Task: estimate the optB88-vdW result for NaSi2N3 in Cmc21.
Answer: calculated band gap 4.35 eV

Q: What does revPBE give for the MgCdZn<sub>2</sub>O<sub>4</sub> (010) surface in #38 (8.0 Å thick film)?
A: The calculated band gap is 0.00 eV.

Task: estimate the HSE06 result for AsSbS<sub>3</sub> in #12.
Answer: calculated band gap 1.33 eV
Experimentally, AsSbS3 (amorphous) has an optical gap of 1.87 eV (film, 298 K, indirect allowed Tauc fit, after 532 nm laser illumination, optical transmission).

Task: estimate the HSE06@PBE result for a (0001) slab of lonsdaleite (carbon) in #194 (d<sub>slab</sub> = 14.6 Å, hydrogen termination).
Answer: calculated band gap 2.97 eV
In experiments on bulk C (phase not stated), the band gap is 5.33 eV (insulating carbon (diamond)).

Task: estimate the HSE06@PBE result for the (11-20) surface of GaAlB2N4 in P3m1 (7.2 Å film).
Answer: calculated band gap 3.29 eV

Task: estimate the HSE06 result for a freestanding sheet of Sc<sub>3</sub>Sb<sub>3</sub>SeS<sub>2</sub>Te<sub>6</sub>.
Answer: calculated band gap 1.13 eV

Task: estimate the PBE result for the MgIn<sub>5</sub> (10-10) surface in #189 (10.1 Å thick film).
Answer: calculated band gap 0.00 eV

Task: estimate the HSEsol result for a freestanding sheet of SnSb<sub>2</sub>Te<sub>4</sub> in #166 (2-layer stack).
Answer: calculated band gap 0.52 eV

Q: What does r2SCAN give for the C40 niobium digermanide (0001) surface (11.4 Å thick film)?
A: The calculated band gap is 0.00 eV.
When bulk NbGe2 (CrSi2 type, P6222) is measured, the band gap is 0 eV (metallic, no gap).

Q: What does PBEsol give for a (10-10) film of RuAl2 (about 15 Å thick ({211} on the underlying cubic axes), with Mg for the outermost Al)?
A: The calculated band gap is 0.00 eV.

Q: What does PBE give for AlGa3As4 in Pm-3m?
A: The calculated band gap is 0.00 eV.
As measured, Ga0.75Al0.25As (alloy, F-43m) has a band gap of 1.81 eV (film, 300 K, direct, reflectivity).

Task: estimate the PBE0@PBE result for a freestanding sheet of 1T-hafnium(IV) sulfide (2-layer stack).
Answer: calculated band gap 2.71 eV
In the lab, HfS2 (P-3m1) shows a band gap of 1.96 eV (n-type).

Q: What does LAK give for monoclinic gallium sesquioxide?
A: The calculated band gap is 3.25 eV.
Measurements on Ga2O3 (C2/m) find a band gap of 4.85 eV (β).

Task: estimate the HSE06@PBE result for the B<sub>2</sub>NP (11-20) surface in #160 (8.6 Å thick film).
Answer: calculated band gap 1.19 eV

Task: estimate the r2SCAN+D3(BJ) result for the In<sub>5</sub>NP<sub>3</sub>As (010) surface in #44 (4.1 Å thick film).
Answer: calculated band gap 0.73 eV

Q: What does LDA give for the R8 elemental silicon (11-20) surface (d<sub>slab</sub> = 16.4 Å, hydrogen termination)?
A: The calculated band gap is 0.26 eV.
Experiment gives bulk Si (diamond, Fd-3m) a band gap of 1.11 eV (298 K).

Task: estimate the HSE06 result for a sheet of TiVTe4 in P2/m (1 layer).
Answer: calculated band gap 0.00 eV

Task: estimate the r2SCAN+rVV10 result for the (100) surface of W2Mo in C2/m (9.5 Å film).
Answer: calculated band gap 0.00 eV

Q: What does rVV10 give for orthorhombic germanium(II) sulfide in #62?
A: The calculated band gap is 1.33 eV.
Experimentally, GeS (Pnma) has a band gap of 1.6 eV.

Q: What does PBEsol give for a (001)-oriented film of MoNi (thickness ≈ 11 Å, indexed as {001} in the underlying tetragonal cell, W substituted for the outermost Mo)?
A: The calculated band gap is 0.00 eV.

Q: What does HSE06 give for a freestanding sheet of SnSeS?
A: The calculated band gap is 1.65 eV.

Q: What does PBE give for a (110) film of PdAu (about 10 Å thick ({100} on the underlying cubic axes), with Ag for the outermost Au)?
A: The calculated band gap is 0.00 eV.

Task: estimate the r2SCAN+D3(BJ) result for BiSb<sub>3</sub>Se<sub>2</sub>Te<sub>4</sub> in #8 (remark: doubtful: the gap is so narrow that the bands may be crossed or inverted).
Answer: calculated band gap 0.07 eV

Q: What does PBE0@PBE give for a sheet of ZrSn3S8 in C2/m (2 layers)?
A: The calculated band gap is 2.47 eV.